First-principles data

Crystal & Symmetry & Functional & Result \\
\hline
Sc$_{2}$CuAl$_{3}$ & R$\bar{3}$m, no. 166 & r2SCAN meta-GGA & mean net atomic charge of Sc from Bader analysis 1.40 e; mean net atomic charge of Cu from Bader analysis -1.74 e; mean net atomic charge of Al from Bader analysis -0.36 e \\
Zr4InC3 & P63/mmc & r2SCAN meta-GGA & mean net atomic charge of Zr from Bader analysis 1.81 e; mean net atomic charge of In from Bader analysis -0.96 e; mean net atomic charge of C from Bader analysis -2.10 e \\
Sc$_{4}$Ru$_{2}$PtIn & R$\bar{3}$m, no. 166 & r2SCAN meta-GGA & mean net atomic charge of Sc from Bader analysis 1.54 e; mean net atomic charge of Ru from Bader analysis -1.63 e; mean net atomic charge of Pt from Bader analysis -2.02 e; mean net atomic charge of In from Bader analysis -0.86 e \\
LiSrNpO5 & C2/c & r2SCAN meta-GGA & mean net atomic charge of Li from Bader analysis 0.91 e; mean net atomic charge of Sr from Bader analysis 1.67 e; mean net atomic charge of Np from Bader analysis 2.93 e; mean net atomic charge of O from Bader analysis -1.10 e \\